First-principles data

formula & space group & system & theory & result & measured \\
\hline
TiMoSiC$_{3}$ & P3m1 & - & HSE06 & calculated bandgap energy 0.00 eV & - \\
L10 TaIr & - & - & PET-MAD-S 1.6 (machine-learned potential) & elastic constant C$_{44}$ 84.53 GPa; VRH Poisson's ratio 0.327; aggregate compressional wave velocity V$_{P}$ 4.134 km/s; polycrystalline transverse sound velocity 2.096 km/s; Θ$_{D}$ (elastic) 277.9 K & - \\
YZrTe & P4/nmm & - & r2SCAN & average volume per atom 25.0 A^3/atom & - \\
Cu$_{2}$CdGeSe$_{3}$Te & Cm & +1% uniaxial strain along [010] & LDA & calculated bandgap energy 0.00 eV & - \\
D1a MoNi$_{4}$ & - & - & PBEsol & D(E) averaged from about 0.4 eV below to about 0.4 eV above E$_{F}$ 1.055 states/eV per atom; G$_{Hill}$ 100.9 GPa; VRH Young's modulus 266.9 GPa; elastic constant C$_{11}$ 355.8 GPa; elastic constant C$_{12}$ 185.9 GPa; elastic constant C$_{13}$ 211.9 GPa & Ni0.8Mo0.2 (alloy, Fm-3m): Young's modulus 189 GPa (film, electrodeposited, 29 wt% Mo, about 6 nm grains, nanoindentation) \\
TlAgS & P-6m2 & - & r2SCAN & lowest zone-center optical phonon frequency (negative if imaginary) 52.08 cm⁻¹ & - \\
Ag2TeI6 & R-3 & - & rVV10 & lowest zone-center optical phonon frequency (negative if imaginary) 21.84 cm⁻¹ & - \\
MgCd$_{2}$SbClI$_{2}$ & Pm & - & PBEsol & average volume per atom 36.8 A^3/atom & - \\